First-principles data

1. aqueous [MoO3(C3H2O4)(H2O)]²⁻, distorted octahedral, singlet, ligand bound by 2 carboxyl O; ligand, in any protonation state: malonate: ωB97M-V/SMD//B3LYP-D4 with no outer waters Wiberg bond index (WBI) for Mo–O(carboxyl) 0.29, smallest Mo–O Wiberg index among the oxo groups 1.50, maximum Mo–O(oxo) Wiberg bond index (WBI) 1.53, WBI(Mo–OH₂) 0.15
2. [MoO$_{2}$(C$_{6}$H$_{4}$NO$_{2}$)(OH)(H$_{2}$O)] (solvent: water), distorted octahedral, singlet, ligand bound by 1 carboxyl O and 1 ring N; ligand, in any protonation state: picolinate: ωB97M-V/SMD//B3LYP-D4 with no outer waters Wiberg bond index (WBI) for Mo–O(carboxyl) 0.47, Wiberg bond order of the Mo–N(ring) bond 0.27, smallest Mo–O Wiberg index among the oxo groups 1.70, maximum Mo–O(oxo) Wiberg bond index (WBI) 1.78, Mo–OH Wiberg bond index 0.80, WBI(Mo–OH₂) 0.16
3. aqueous species MoO$_{3}$(C$_{2}$H$_{3}$O$_{2}$)⁻, tetrahedral, singlet, ligand bound by 1 carboxyl O; ligand, in any protonation state: acetate: ωB97M-V/SMD//B3LYP-D4 with no outer waters Wiberg bond index (WBI) for Mo–O(carboxyl) 0.54, smallest Mo–O Wiberg index among the oxo groups 1.53, maximum Mo–O(oxo) Wiberg bond index (WBI) 1.54